According to PBEsol+SOC, the (110) surface of MnCo3Al4 in P4/mmm (4.0 Å film) has a work function of 4.72 eV.